DFT results

With HISS, we obtain for vanadium incorporated on the Sn sublattice in ζ′-SnAu<sub>5</sub> (1 in 4) a DOS within ~0.4 eV of E<sub>F</sub> of 0.286 states/eV per atom, a spin polarisation in the vicinity of the Fermi level of 17.10 %, a total magnetic moment per cell of 2.706 μ_B and a maximum atom-resolved spin moment of 2.685 μ_B.
Calculations on neutral O at an interstitial site in Ni<sub>2</sub>PtRh<sub>5</sub> (space group I4/mmm, #139) (32-atom cell) with PBEsol yield a DOS within ~0.4 eV of E<sub>F</sub> of 1.446 states/eV per atom, a spin polarisation in the vicinity of the Fermi level of -14.55 %, a total magnetic moment per cell of 15.16 μ_B and a maximum atom-resolved spin moment of 0.837 μ_B.
With BEEF-vdW, we obtain for Cu incorporated on the Ni sublattice (next to 8 Al and 6 Ni) in Al<sub>4</sub>Ni<sub>3</sub>Ru (space group P4/mmm, #123) (1 in 12) a DOS within ~0.4 eV of E<sub>F</sub> of 0.447 states/eV per atom.
With r2SCAN+SOC, we obtain for W incorporated on the Pa sublattice in PaP<sub>2</sub> (space group P4/nmm, #129) (1 in 8) a DOS within ~0.4 eV of E<sub>F</sub> of 0.775 states/eV per atom.
Calculations on Al incorporated on the Mg sublattice in Ga<sub>2</sub>Mg (space group I4/mmm, #139) (1 in 9) with r2SCAN (remark: doubtful) yield a DOS within ~0.4 eV of E<sub>F</sub> of 0.367 states/eV per atom.
Calculations on W incorporated on the Sc sublattice in ScS (space group P6<sub>3</sub>/mmc, #194) (1 in 16) with HSE06 yield a DOS within ~0.4 eV of E<sub>F</sub> of 0.352 states/eV per atom.
With LDA, we obtain for Br incorporated on the Te sublattice (site 2 of 5) in Pt<sub>4</sub>TiSe<sub>5</sub>Te<sub>5</sub> (space group P3m1, #156) (1 in 15) a DOS within ~0.4 eV of E<sub>F</sub> of 0.433 states/eV per atom, a total magnetic moment per cell of 0.007 μ_B and a maximum atom-resolved spin moment of 0.001 μ_B.
With HSE06, we obtain for SrAu3Si2 (space group C2/m) a DOS within ~0.4 eV of E<sub>F</sub> of 0.315 states/eV per atom.